When Cu8Fe2O5(PO4)4 in C2 is calculated with r2SCAN+U, the elastic constant C46 is -3.6 GPa.